Computed values

formula, system, functional, remark, VBO (VBM of Ge minus VBM of amorphous GeO2) [eV], "conduction band offset (CBO) of amorphous GeO2 relative to Ge, positive if the amorphous GeO2 CBM is higher [eV]"
stack of nitrided GeO2 on Ge(001), interface index 1, HISS, one small model of the interface; the same calculation in HSE06 missed its lab check, 4.01, 1.35